Computed values

| Crystal | Case | Method | Mean length of the La–Cl bonds [Å] | Average La–O(hydroxide) bond length [Å] | Average La–OH₂ bond length [Å] | Number of H-bonds donated by the solute to the outer waters | Number of H-bonds accepted from outer-shell waters |
|---|---|---|---|---|---|---|---|
| uncharged aqueous species [LaCl₂(OH)(H₂O)₄] | PBPY-7, singlet | B3LYP-D4/C-PCM with 12 explicit outer waters | 3.045 | 2.355 | 2.629 | 7 | 8 |